Computed values

According to LDA, ZnTiMoO<sub>6</sub> (Cm) has a closest atom–atom distance of 1.720 Å.